Computed values

hexagonal Ba3Sr2Al5Sn intermetallic (space group P-6m2)
functional: DFT (r2SCAN)
5d-projected local density of states at the Fermi level per eV per barium atom: 0.43
4d-projected local density of states at the Fermi level per eV per strontium atom: 0.24
3p-projected local density of states at the Fermi level per eV per aluminum atom: 0.39
5s-projected local density of states at the Fermi level per eV per tin atom: 0.005
5p-projected local density of states at the Fermi level per eV per tin atom: 0.44

tetragonal La2Pd4GeP3 (space group P4mm)
functional: DFT (r2SCAN)
resistivity × MFP, worst axis: 17.7 ×10⁻¹⁶ Ω m²